Simulation summary

## non-crystalline InGaZnO$_4$, O atom (neighbours Ga at 1.86 Å (which has 4 O), Ga at 1.92 Å (5 O), Zn at 2.20 Å (5 O), In at 2.22 Å (6 O)), pristine, quenched model 3, 1 eV broadening, energies calibrated against the measured ZnO peak
r2SCAN with half a core hole results
remark: not checked against measurements; a learned potential made the glass
O K-edge absorption cross section at the 1st of 3 peaks: 1.28 Mb
O K-edge XAS peak cross-section (peak 2 of 3): 1.22 Mb
oxygen K-edge X-ray absorption cross section at peak 3 of 3: 0.58 Mb